According to LAK on r2SCAN geometries, a Zn atom (bonded to 4 O at 1.90 to 2.00 Å) in amorphous InGaZnO₄ cooled from the melt at 3 K/ps (defect-free, melt-quenched sample 3) (remark: such values missed their lab check; a learned potential made the glass) has a ⁶⁷Zn quadrupole coupling C_Q (eQV_zz/h) of -18.4 MHz.